r²SCAN+rVV10 predicts that monoclinic MoNb$_2$O$_8$ (space group No. 14) has a mean atomic volume of 12.0 A^3/atom.
rev-vdW-DF2 predicts that LiMg2SbP (space group Immm) has a mean atomic volume of 23.1 A^3/atom.